Computed values

Within r2SCAN+rVV10//rev-vdW-DF2, the elementary step cyclo[CH(SiCl₃)CHCHCHCH]* ⟶ cyclo[CH(SiCl₂)CHCHCHCH]* + Cl* on the Ru/Si-terminated (110) facet of RuSi in the CsCl structure (remark: the same calculation in rev-vdW-DF2 missed its lab check; DFT didn't follow the whole path) is found to have an activation energy (E_a) relative to the adsorbed reactant state of 1.58 eV and a transition-state level on the energy profile, with the gas-phase reactant as zero of 0.03 eV.
Within RPBE//rev-vdW-DF2, CHNH₂* → CNH₂* + H* on Ir(111) is found to have an activation energy (E_a) relative to the adsorbed reactant state of 0.74 eV.
the reaction C2H6* → C2H5* + H* on Mo(321) was studied in r2SCAN+rVV10//rev-vdW-DF2 (remark: the same calculation in rev-vdW-DF2 missed its lab check), where its activation energy (E_a) relative to the adsorbed reactant state equals 0.42 eV and its transition-state level on the energy profile, with the gas-phase reactant as zero equals -0.08 eV.
Within r2SCAN+rVV10//rev-vdW-DF2, the reaction cyclo[CH2CH2CHCHCH]* → CpH* + H* on Si-terminated IrSi(011) (axes b < a < c) (remark: the same calculation in rev-vdW-DF2 missed its lab check) is found to have an activation energy (E_a) relative to the adsorbed reactant state of 1.11 eV.
Within rev-vdW-DF2, the reaction Rh(EtCp)(CO)2* → Rh(CO)2* + (EtCp)* on Rh(111) (remark: this method missed its lab check; it probably has a faster way to split; DFT didn't follow the whole path) is found to have an activation energy (E_a) relative to the adsorbed reactant state of 0.33 eV and a transition-state level on the energy profile, with the gas-phase reactant as zero of -3.04 eV.
the reaction RuO4* → RuO3* + O* on Ru(0001) precovered with 11.8 H per nm² (1.02 nm² cell) was studied in rev-vdW-DF2 (remark: this method missed its lab check on clean surfaces' barriers; it may split as it lands), where its activation energy (E_a) relative to the adsorbed reactant state equals 0.23 eV.
Within optB88-vdW//rev-vdW-DF2, the dissociation of Ni(CH₃N(CH₃)CH₂CHN(CH₃)CH₃)Cl₂* into NiCl₂* and CH₃N(CH₃)CH₂CHN(CH₃)CH₃* on Al/Ni-terminated NiAl(110) (remark: the same calculation in rev-vdW-DF2 missed its lab check; the barrier may be far too high, as the path may not begin at the reactant's lowest pose) is found to have an activation energy (E_a) relative to the adsorbed reactant state of 1.21 eV.
Within optB88-vdW//rev-vdW-DF2, the reaction CH3N(CH2)CH2* → CH3N(CH)CH2* + H* on Ni(111) (remark: the same calculation in rev-vdW-DF2 missed its lab check) is found to have an activation energy (E_a) relative to the adsorbed reactant state of 0.60 eV.